Q: What does PBEsol+SOC give for Mg3Pb3Se5Te (space group P3m1, no. 156) (remark: doubtful: it includes the strain energy of another functional's geometry)?
A: The formation enthalpy is -0.7 eV/atom.

Q: What does AM05 give for Ta3Mo5 (space group P4/mmm, no. 123)?
A: The formation enthalpy is -0.2 eV/atom.

Q: What does r2SCAN give for ZrPt6Si4 (space group P-6m2, no. 187)?
A: The formation enthalpy is -0.8 eV/atom.

Q: What does SevenNet-0 (machine-learned potential) give for Ba2IrO3 (space group Immm, no. 71)?
A: The formation enthalpy is -1.9 eV/atom.

Q: What does HSE06 give for MgHgS2 (space group P3m1, no. 156)?
A: The formation enthalpy is -0.9 eV/atom.

Q: What does HSE06 give for TaRuCu (space group I4mm, no. 107) (remark: doubtful: it includes the strain energy of another functional's geometry)?
A: The formation enthalpy is -0.3 eV/atom.

Task: estimate the RPA@r²SCAN result for Zr2AgGa (space group P4/mmm, no. 123).
Answer: formation enthalpy -0.3 eV/atom

Task: estimate the r2SCAN result for Ba2YO4 (space group I4/mmm, no. 139).
Answer: formation enthalpy -2.9 eV/atom

Q: What does PBEsol give for Rb2AsBr5 (space group I4mm, no. 107)?
A: The formation enthalpy is -1.3 eV/atom.

Q: What does LAK give for Zr6GaSi (space group P-6m2, no. 187) (remark: doubtful: it includes the strain energy of another functional's geometry)?
A: The formation enthalpy is -0.3 eV/atom.

Q: What does PBEsol give for ZrSn2 (space group Fddd, no. 70)?
A: The formation enthalpy is -0.5 eV/atom.

Q: What does r²SCAN+D3(BJ)-ATM give for SrLaAgSe3 (space group Cmcm, no. 63)?
A: The formation enthalpy is -1.8 eV/atom.

Task: estimate the RPA@r²SCAN result for Hf2P2Se (space group P-3m1).
Answer: formation enthalpy -0.8 eV/atom

Q: What does PET-OMat-S (machine-learned potential) give for TaTiMoRh (space group P4mm, no. 99)?
A: The formation enthalpy is -0.4 eV/atom.

Q: What does r²SCAN+SOC give for BaZnGeSi2 (space group I-4m2, no. 119)?
A: The formation enthalpy is -0.2 eV/atom.

Task: estimate the SCAN+rVV10 result for Sn5GeSe6 (space group C2/m) (remark: doubtful: it includes the strain energy of another functional's geometry).
Answer: formation enthalpy -0.3 eV/atom

Task: estimate the r2SCAN result for MgBeZn4Se6 (space group P3m1, no. 156).
Answer: formation enthalpy -0.9 eV/atom

Task: estimate the MS-PBEl result for BaAu2SnSe4 (space group I222, no. 23) (remark: doubtful: it includes the strain energy of another functional's geometry).
Answer: formation enthalpy -0.7 eV/atom

Task: estimate the HSE06 result for YbNi4Au (space group F-43m) (remark: doubtful).
Answer: formation enthalpy -0.1 eV/atom

Task: estimate the MS0 result for Rb3TeO3F3 (space group R3).
Answer: formation enthalpy -2.1 eV/atom

Task: estimate the vdW-DF2 result for Ti2Mo2Pt (space group I4/mmm, no. 139) (remark: doubtful: it includes the strain energy of another functional's geometry).
Answer: formation enthalpy -0.5 eV/atom

Q: What does r2SCAN give for AgHg2InTe2Se2 (space group Fmm2, no. 42)?
A: The formation enthalpy is -0.3 eV/atom.

Task: estimate the HSE06 result for MnFeAgAl3 (space group I4/mmm, no. 139) (remark: doubtful).
Answer: formation enthalpy -0.1 eV/atom

Q: What does vdW-DF give for Ca2Mn3As2O2 (space group I-4m2, no. 119) (remark: doubtful: it includes the strain energy of another functional's geometry)?
A: The formation enthalpy is -1.5 eV/atom.

Task: estimate the PET-OMAD-S (machine-learned potential) result for InGa3N3As (space group P3m1, no. 156).
Answer: formation enthalpy -0.2 eV/atom

Q: What does BEEF-vdW give for Mn2InP2 (space group Cmmm, no. 65) (remark: not the ground state; doubtful)?
A: The formation enthalpy is -0.1 eV/atom.

Q: What does HSE06 give for Ca6Al2N (space group C2/m) (remark: doubtful: it includes the strain energy of another functional's geometry)?
A: The formation enthalpy is -0.3 eV/atom.

Q: What does PET-MAD-S 1.6 (machine-learned potential) give for Cs3NaSe (space group Pm-3m, no. 221)?
A: The formation enthalpy is -0.7 eV/atom.

Task: estimate the MS2 result for BaMgBiF (space group P4/nmm, no. 129) (remark: doubtful: it includes the strain energy of another functional's geometry).
Answer: formation enthalpy -1.9 eV/atom

Q: What does r2SCAN give for CaGeBr4 (space group C2/m) (remark: doubtful: it includes the strain energy of another functional's geometry)?
A: The formation enthalpy is -1.6 eV/atom.

Q: What does r2SCAN give for KNaTiF6 (space group P312)?
A: The formation enthalpy is -3.5 eV/atom.

Q: What does HSE06 give for Cd5SSe3Te (space group I4mm, no. 107)?
A: The formation enthalpy is -0.5 eV/atom.